{"compound": "amorphous In-Ga oxide (In:Ga = 2:1)", "system": "In atom (bonded to 6 O; 3.15 Å from the defect) at an O vacancy holding one H (charge -1; as H on metal; the missing O was bonded to 2 In and 1 Ga; nearest metals Ga at 1.5 Å, In at 2.0 Å, In at 2.6 Å, In at 3.2 Å and Ga at 3.2 Å)", "method": "r²SCAN", "remark": "not checked against measurements; a learned potential made the glass; it may ionize in a larger cell; metals trap two of the electrons, and in HSE06 such forms are almost never as stable as charge +1; without the cell's charged background, about 0.2 eV higher per unit of positive charge; with the core hole its sign may differ", "In 1s BE shift (initial state only) vs. mean In BE of the defect-free film [eV]": 0.35, "In 1s binding energy shift in the initial-state approximation, relative to the same atom without the defect [eV]": -0.09}